- K2BaSb2O7 (I4/mmm): r2SCAN heat of formation -1.97 eV per atom
- Ni3Rh13 (Amm2): r2SCAN heat of formation 0.03 eV per atom
- Cd$_3$MgS$_4$ (P$\bar{4}$3m): r²SCAN+rVV10 heat of formation -1.00 eV per atom
- CuV$_2$O$_6$ (copper metavanadate) (P$\bar{1}$): HSE06 heat of formation -2.03 eV per atom
- HfAsTe (Immm): r²SCAN+rVV10 heat of formation -0.93 eV per atom
- Pt$_4$Fe$_5$ (I4/mmm): r2SCAN heat of formation -0.25 eV per atom
- Ga$_2$Mn (P4/mmm), no spin: r2SCAN heat of formation 0.17 eV per atom
- Ni$_5$Si$_2$ (Cccm): r2SCAN heat of formation -0.43 eV per atom; vs lab value: Ni5Si2 (P321): formation enthalpy = -72 kcal/mol (298 K)